Calculated properties

Within r2SCAN meta-GGA, TaRhPt4 [C2/m] is found to have a reflectance at 450 nm of 60 %, a reflectance at 550 nm of 58 %, a reflectance at 633 nm of 61 % and a reflectance at 650 nm of 62 %.
ordered SrPt$_{2}$In$_{0.5}$Al$_{1.5}$ [P-4m2] was studied in r2SCAN meta-GGA, where its reflectance at 450 nm equals 59 %, its reflectance at 550 nm equals 67 %, its reflectance at 633 nm equals 70 % and its reflectance at 650 nm equals 70 %.